Ta7Zr (P4/mmm) by EAM (force field) → bulk modulus 184 GPa
YPd5Ge2 (Immm) by PET-OMat-S (machine-learned potential) → bulk modulus 131 GPa
CuAg6 (C2/m) by EAM (force field) → bulk modulus 110 GPa
RuKO3 (Pm-3m) by PBEsol → bulk modulus 188 GPa
BaPb2Te2Se (Immm) by LDA → bulk modulus 47 GPa
Sc4AsTe3 (Cmmm) by PET-OMAD-S (machine-learned potential) → bulk modulus 72 GPa
ScPtAu2 (P4/mmm) by r2SCAN → bulk modulus 160 GPa
AlGaBSb3 (Cm) by HSE06 → bulk modulus 67 GPa
Mg3TiZr2 (P4/mmm) by PBEsol → bulk modulus 75 GPa
Ca3Cu3As2Sb (P-62m) by r2SCAN → bulk modulus 69 GPa
W13Ta3 (Amm2) by PET-OMAD-S (machine-learned potential) → bulk modulus 270 GPa
CdCuAgSiSe4 (I-4) by r2SCAN → bulk modulus 61 GPa